Computed values

Mo5N8W3 (#164) (at 12 GPa) was studied in vdW-DF-C09, where its cell volume per atom equals 9.7 Å³ per atom.
BiO3V (#160) was studied in SevenNet-0 (machine-learned potential), where its cell volume per atom equals 13.5 Å³ per atom.